near-interfacial V_O in an amorphous Al$_{2}$O$_{3}$/SiO$_{2}$ bilayer, both layers amorphous (at a depth of 2.6 Å in amorphous Al$_{2}$O$_{3}$ from interface 1) was studied in HISS (remark: one site in one model; a metastable level in HSE06; the glass itself may hold the carrier; the same calculation in HSE06 missed its lab check), where its transition level above valence band of amorphous Al2O3 (-1/-2) equals 5.84 eV.